Computed values

## orthorhombic trineptunium octoxide (Cmmm)
r2SCAN results
cohesive energy: 6.41 eV/atom
density: 8.43 g/cm³